When the reaction Si-O + H2 → Si-H + H-O of one molecule with one Si-O bond in amorphous MgSiO3 network (at one 1.56 Å bond picked for a low transition state, with the attacked Si bonded to 4 O, and the leaving O to 1 Si and 1 Mg at an angle of 144° to the bond) is calculated with transition-state theory on r2SCAN+rVV10 (remark: not checked against measurements; a learned potential made the glass; may be several orders of magnitude too high; the search is unsure in glasses with a metal; includes the molecule's move from another atom, where it may react more easily; the attacked bond doesn't fully break; no tunnelling or back reaction), the intrinsic rate constant at 25 °C with the molecule in place at the bond (log10 of the value in s⁻¹) is -17.2. We ran r2SCAN on HSE06 geometries on W on Hf's site next to a vacancy of O in HfZrO4 (Pc) (polar orthorhombic phase, Hf and Zr in alternate (001) planes, charge -1, spin 1/2, on the O site with 1 Hf and 2 Zr at a mean 2.11 Å, about C1 symmetry, nucleus: Zr with 7 O at 2.03 to 2.32 Å, 3.44 Å from the atom with the most spin) (remark: not checked against measurements; this charge is never the stable one; the ground state is unsure) and found that its ⁹¹Zr quadrupole coupling constant C_Q is -25.2 MHz. When a Zn atom (bonded to 4 O; 3.59 Å from the defect) at an O vacancy with one H 3.0 Å away (charge -1; as H on metal; the missing O was bonded to 1 Ga and 2 Zn; the metals nearest to the vacant site are Ga at 1.6 Å, Zn at 1.7 Å, Zn at 2.0 Å, Zn at 3.0 Å and Zn at 3.2 Å) in amorphous InGaZnO_x (In/Ga/Zn molar ratio 5/1/3) is calculated with HSE06 on r2SCAN geometries (remark: such values missed their lab check; a learned potential made the glass; it may ionize in a larger cell; metals trap two of the electrons, and in HSE06 such forms are almost never as stable as charge +1), the ⁶⁷Zn NMR quadrupolar coupling parameter C_Q is -23.9 MHz. When a scandium–fluorine defect pair (Sc_Mg–F_O) in MgO (charge +1, spin 1/2, about C2v symmetry, nucleus: O with 5 Mg at 2.04 to 2.13 Å and 1 Sc at 2.20 Å, 2.2 Å from the atom with the most spin, mean of 2 alike) is calculated with r2SCAN on HSE06 geometries, the ¹⁷O C_Q is -0.50 MHz and the spin density integrated over the atom's Voronoi cell is 0.044 electrons. We ran r2SCAN meta-GGA on K on Be's site in wurtzite BeO (P63mc) and found that its no. of unpaired e⁻ (charge 0) is 1 and its no. of unpaired e⁻ (charge -1) is 0.0. When the aqueous cleavage of the Si-O bond of Si(OSi(OH)3)2(OH)-OSi(OH)3 (a cluster model of SiO2) by H3PO4 (3 further explicit waters, etchant at 1 mol/L, associative path) is calculated with r2SCAN-D4/SMD//B3LYP-D4 (remark: this method missed its lab check), the G(product complex) − G(separated reactants) at 25 °C is 9.7 kJ mol⁻¹. We ran binary-encounter-Bethe (BEB) theory on G0W0 levels//ωB97X-D3(BJ) on gaseous AlHF (name: fluorohydridoaluminium) (remark: not checked against measurements) and found that its incident electron energy at maximum ionization cross section is 72 eV. We ran HSE06-D3(BJ)//r2SCAN+rVV10 on the etch step (*Ge)(*GeH)2GeF + HF(g) + NH3(g) → (*GeH)2GeF2 + *GeH + NH3(g) (HF breaking the Ge-Ge back bond, with NH3 as the proton's relay) on slab of Ge(110) whose top-layer atoms are each capped with one H (1.36 nm² cell) (remark: r2SCAN+rVV10 missed its lab check on barriers; a higher saddle may lie on the way; a lower path may exist; the saddle covers only a later part of the step) and found that its ΔE‡ relative to the adsorbed reactants is 1.78 eV and its E_TS (relative to separated reactants) is 0.77 eV. We ran binary-encounter-Bethe (BEB) theory on G0W0 levels//ωB97X-D3(BJ) on gaseous MgO (name: magnesium monoxide) (remark: not checked against measurements; spin-contaminated) and found that its σ_ion (total, electron impact, 50 eV) is 4.79 Å², its σ_ion (total, electron impact, 70 eV) is 4.83 Å², its σ_ion (total, electron impact, 100 eV) is 4.55 Å², its σ_ion (total, electron impact, 200 eV) is 3.52 Å², its σ_ion (total, electron impact, 500 eV) is 2.05 Å² and its σ_ion (total, electron impact, 1000 eV) is 1.24 Å². We ran HSE06-D3(BJ)//r2SCAN+rVV10 with a CCSD(T) cluster correction on the etch step (*O)2SiF2 + HF(g) + HF(g) → (*O)SiF3 + *OH + HF(g) (HF breaking the Si-O back bond, with a second HF as the proton's relay; once the site has reacted with 1 HF) on α-quartz SiO2(10-10) with 7.6 vicinal silanols per nm² (1.31 nm² cell) (remark: not checked against measurements; a better way to the gas may need less) and found that its energy required to desorb the volatile reaction product is 0.23 eV. When the oxygen vacancy with an added fluorine atom near the interface of Al2O3 deposited on GaN(0001) (4.8 Å into the amorphous Al2O3 from interface 1, the Ga face, (0001), of GaN against Al2O3) is calculated with HSE06 hybrid DFT (remark: one site in one model; not checked against measurements), the E_bind of F (isolated-atom reference, positive = stable against loss of the atom), same charge +1 with and without the atom is 7.29 eV and the fluorine binding energy referenced to the isolated atom in the n-type limit (Fermi energy at the CBM of GaN, positive if favorable) is 5.66 eV. We ran r2SCAN meta-GGA on an In atom (bonded to 5 O; to 6 O without the defect; 2.47 Å from the defect) at an O vacancy holding two H (charge +2; as one H on metal and a hydroxyl; the missing O was bonded to 4 In; nearest metals In at 2.2 Å, In at 2.2 Å, In at 2.2 Å, In at 2.7 Å and In at 3.8 Å) in amorphous In-Ga oxide (In:Ga = 3:1) (remark: such values missed their lab check, which had only other elements; a learned potential made the glass) and found that its ¹¹⁵In quadrupolar coupling constant C_Q is -214 MHz and its quadrupole asymmetry parameter η is 0.71. When an O atom (bonded to 2 Ga and 1 Zn; 2.91 Å from the defect) at interstitial H (charge +1; as a hydroxyl; nearest metals Zn at 2.3 Å, Zn at 2.4 Å, Ga at 2.5 Å, Zn at 2.6 Å and Ga at 2.7 Å) in amorphous InGaZnO_x (In/Ga/Zn molar ratio 1/3/6) is calculated with r2SCAN meta-GGA (remark: such values missed their lab check; a learned potential made the glass), the electric quadrupole coupling constant C_Q of the O-17 nucleus is 4.81 MHz and the quadrupole asymmetry parameter η is 0.46. When the gas-phase abstraction Hf(N(CH3)2)4 + OH → Hf(CH3NCH2)(N(CH3)2)3 + H2O is calculated with PW6B95-D3(BJ)//ωB97X-D3(BJ) (remark: the same calculation in ωB97M-V missed its lab check on transition metals' reaction enthalpies), the ΔH_rxn at 298 K is -121.5 kJ mol⁻¹. When Zn on Si's site in 3C-SiC (F-43m) (net spin 3 μB at charge +1 and 2 μB at charge 0) is calculated with DD-r2SCAN (remark: from an extrapolated curve; such barriers missed their lab check, and real ones can be far lower), the classical electron-capture energy barrier from the crossing of the configuration-coordinate curves, initial charge +1 is 2.04 eV and the height of the crossing point above the initial-state minimum in the configuration coordinate diagram, hole capture at q = 0 is 0.03 eV. When a single Nb adatom at a close-packed step of fcc Co(100) is calculated with transition-state theory on RPBE (remark: the same calculation in r2SCAN+rVV10 missed its lab check on barriers; the adatom is metastable, as it's lower once it enters or rearranges the surface), the single-path hop rate of a step-attached adatom along the step foot at 25 °C is 1.9e+08 s⁻¹, the single-path hop rate of a step-attached adatom along the step foot at 100 °C is 1.2e+09 s⁻¹, the single-path hop rate of a step-attached adatom along the step foot at 250 °C is 1e+10 s⁻¹ and the single-path hop rate of a step-attached adatom along the step foot at 400 °C is 3.4e+10 s⁻¹.